| Compound | Symmetry | Case | Functional | Remark | A$_{iso}$(¹³C) [MHz] | Anisotropic ¹³C HFC A$_{aniso}$ (A∥ = A$_{iso}$ + 2A_aniso) [MHz] |
|---|---|---|---|---|---|---|
| 3C-silicon carbide | No. 216 | H interstitial defect (H$_{i}$), 3C polytype, charge 0, spin 1/2, about Cs symmetry, nucleus: C with 4 Si at 1.89 Å, 5.11 Å from the atom with the most spin | r2SCAN on HSE06 geometries | this charge is never the stable one; the cell is far too small for this state; in a test radical the isotropic part was over 25% off the all-electron value | 19.1 | 0.06 |